DFT results

At the DFT (r2SCAN) level, iron diboride (Pnma) ((010) in-plane biaxial strain of -1%) shows a maximum first-shell B–neighbour separation r_max of 2.193 angstrom and a perpendicular strain ε⊥ along the (010) normal of 0.426 %.
According to PBE+D3(BJ), GaB7N4P4 (Pmm2) (at 2 GPa) has a maximum first-shell B–neighbour separation r_max of 1.773 angstrom and a change in cell volume of -5.542 %.
According to DFT (PBEsol), FeCoB (Cm) (uniaxial strain ∥ [010]: -1.6%) has a maximum first-shell B–neighbour separation r_max of 2.146 angstrom and a mean transverse strain ε_trans of 0.465 %.
At the DFT (PBE) level, Ga2B3N3As2 (Cm) (at 4 GPa) shows a maximum first-shell B–neighbour separation r_max of 1.672 angstrom and a change in cell volume of -2.439 %.